{"compound": "orthorhombic ScHf2Pt3", "space_group": "Pmmn, #59", "method": "r2SCAN", "volume per atom [A^3/atom]": 18.6}
{"compound": "tetragonal AcSbOS2", "space_group": "P4/nmm, #129", "method": "r²SCAN+rVV10", "volume per atom [A^3/atom]": 23.0}
{"compound": "triclinic C22H20B2F8N4", "space_group": "P-1, #2", "method": "r²SCAN+rVV10", "volume per atom [A^3/atom]": 9.2}
{"compound": "orthorhombic KZnScS3", "space_group": "Cmcm, #63", "method": "r2SCAN", "volume per atom [A^3/atom]": 22.6}
{"compound": "cubic Tb3AlC", "space_group": "Pm-3m, #221", "method": "r2SCAN", "volume per atom [A^3/atom]": 23.6}
{"compound": "hexagonal CsRb2As", "space_group": "P63/mmc, #194", "method": "r²SCAN+rVV10", "volume per atom [A^3/atom]": 44.0}
{"compound": "CaMgAsI", "space_group": "R-3m", "method": "r²SCAN+rVV10", "volume per atom [A^3/atom]": 29.2}
{"compound": "tetragonal Mg2PdPt", "space_group": "I4/mmm, #139", "method": "r2SCAN", "volume per atom [A^3/atom]": 15.5}